Computed values

- silanol-terminated SiO2 (α-cristobalite, (101) face) with 4.9 single ≡Si–OH sites per nm², N atom (in C6H17HfN2O; bonded to 2 C and Hf; one of 2 alike) of the adsorbed product of the step O-Hf(NEtMe)3* + H2O → O-Hf(NEtMe)2(OH)* + HNEtMe (earlier: Hf(NEtMe)4 binds at O-H and loses NEtMe as HNEtMe), coverage = 0.61/nm2: r2SCAN+rVV10 (remark: the product may have lower forms) shortest N–C bond length 1.45 Å, largest bonded N–C distance 1.46 Å, N-Hf bond distance 2.01 Å, perpendicular height above the outermost heavy atom of the adsorbate-free substrate 2.6 Å
- a-HfO2 functionalized with OH at 6.7 groups/nm², N atom (in C8H25HfN4; bonded to 2 C and Hf, and to Hf of the surface) of reacted Hf(NMe2)4 (turned into C8H25HfN4 (with H from the slab, on Hf and O)), coverage = 0.84/nm2: r2SCAN+rVV10 (remark: one small patch, and a learned potential made the glass; other products may be lower) shortest N–C bond length 1.47 Å, largest bonded N–C distance 1.48 Å, N-Hf bond distance 2.22 Å, adsorbate–substrate bond distance d(N–Hf) 2.42 Å, perpendicular height above the outermost heavy atom of the adsorbate-free substrate -0.8 Å
- clean Mo(110), N atom (in C2H6N; bonded to 2 C, and to 2 Mo of the surface; one of 2 alike) of reacted Sn(NMe2)4 (split into C4H12N2Sn (on Mo) and 2 × C2H6N (on Mo)), coverage = 0.89/nm2: r2SCAN+rVV10 (remark: other products may be lower) shortest N–C bond length 1.46 Å, largest bonded N–C distance 1.47 Å, minimum N–Mo bond distance to the substrate 2.15 Å, d_max(N–Mo) to the surface 2.25 Å, perpendicular height above the outermost heavy atom of the adsorbate-free substrate 1.9 Å